Computed values

compound; case; method; remark; ε(+3/+2) above EV of bixbyite In₂O₃ [eV]
W substituting for In close to the interface between amorphous Al₂O₃ and bixbyite In₂O₃(001); 6.6 Å into the bixbyite In2O3 from interface 1; r²SCAN; "one site in one model; one charge is only metastable; the same calculation in HSE06 missed its lab check"; 1.90